{"formula": "GeSnS3Se", "sg": "Pm", "xc": "rVV10", "bulk modulus B [GPa]": 38}
{"formula": "tetragonal Nb₇Ir", "sg": "I4/mmm", "xc": "DFT-PBEsol", "bulk modulus B [GPa]": 210}
{"formula": "tetragonal SrAg₂O₂", "sg": "I4₁/amd", "xc": "DFT-PBEsol", "bulk modulus B [GPa]": 76}
{"formula": "tetragonal CsMg₄SbBi₂", "sg": "P4/mmm", "xc": "DFT-PBEsol", "bulk modulus B [GPa]": 23}